First-principles data

crystal  system  theory  remark  result
a-InZnO (In:Zn = 1:3)  Zn atom (bonded to 4 O at 1.94 to 2.17 Å), melt-quench model no. 5, without defects  LAK on r²SCAN geometries  such values missed their lab check; a learned potential made the glass  quadrupole coupling C_Q of ⁶⁷Zn 27.2 MHz
a-GaZnO (Ga:Zn = 1:2)  Zn atom (bonded to 4 O at 1.92 to 2.09 Å), melt-quench model no. 5, without defects  LAK on r²SCAN geometries  such values missed their lab check; a learned potential made the glass  quadrupole coupling C_Q of ⁶⁷Zn 17.4 MHz
a-InZnO (In:Zn = 1:5)  Zn atom (bonded to 4 O; 3.10 Å from the defect) at an O vacancy with one H 2.6 Å away (charge +1; as H on metal; the missing O was bonded to 1 In and 3 Zn; the metals nearest to the vacant site are Zn at 2.4 Å, Zn at 2.6 Å, Zn at 2.7 Å, In at 2.9 Å and Zn at 3.1 Å)  LAK on r²SCAN geometries  such values missed their lab check; a learned potential made the glass; includes a lasting rearrangement of the glass; the sign means little, as η is near 1  quadrupole coupling C_Q of ⁶⁷Zn 28.2 MHz
a-InZnO (In:Zn = 1:2)  Zn atom (neighbours O at 1.95, 1.95 and 2.01 Å; H at 1.60 Å; nearest metal Zn at 2.67 Å; 1.6 Å from the defect) at an O vacancy holding one H (charge -1; as H on metal; the missing O was bonded to 4 Zn; nearest metals Zn at 1.7 Å, Zn at 1.7 Å, Zn at 1.9 Å, Zn at 2.3 Å and Zn at 3.2 Å)  LAK on r²SCAN geometries  such values missed their lab check; a learned potential made the glass; it may ionize in a larger cell; metals trap two of the electrons, and in HSE06 such forms are almost never as stable as charge +1; the sign means little, as η is near 1  quadrupole coupling C_Q of ⁶⁷Zn 18.6 MHz; field-gradient asymmetry η 0.89
a-GaZnO (Ga:Zn = 1:5)  Zn atom (neighbours O at 1.92, 1.96 and 1.99 Å; H at 1.61 Å; nearest metal Zn at 2.84 Å; 1.61 Å from the defect) at an O vacancy holding two H (charge 0; as two H on metals; the missing O was bonded to 4 Zn; nearest metals Zn at 1.6 Å, Zn at 2.1 Å, Zn at 2.1 Å, Zn at 2.7 Å and Zn at 3.5 Å)  HSE06 on r²SCAN geometries  such values missed their lab check; a learned potential made the glass; includes a lasting rearrangement of the glass  quadrupole coupling C_Q of ⁶⁷Zn 14.9 MHz; field-gradient asymmetry η 0.59
a-GaZnO (Ga:Zn = 1:1)  Zn atom (neighbours O at 1.88, 1.93, 2.01 and 2.25 Å; nearest metal Ga at 2.84 Å; 2.48 Å from the defect) at interstitial H (charge +1; as a hydroxyl; nearest metals Ga at 2.3 Å, Zn at 2.4 Å, Zn at 2.5 Å, Ga at 2.7 Å and Ga at 2.8 Å)  r²SCAN  such values missed their lab check; a learned potential made the glass  quadrupole coupling C_Q of ⁶⁷Zn -37.2 MHz; field-gradient asymmetry η 0.71
a-InZnO (In:Zn = 2:1)  Zn atom (bonded to 4 O at 1.88 to 1.99 Å), melt-quench model no. 7, without defects  r²SCAN with semicore states  such values missed their lab check; a learned potential made the glass  quadrupole coupling C_Q of ⁶⁷Zn -22.4 MHz